DFT results

| compound | symmetry | method | remark | mean density of states in a window of roughly ±0.4 eV centred on EF [states/eV per atom] |
|---|---|---|---|---|
| InCoF6 | R-3 | MS-PBEl | doubtful: the cells may differ in a second way, such as a distortion that only some of them made, so their differences needn't come from the stated change | 0.519 |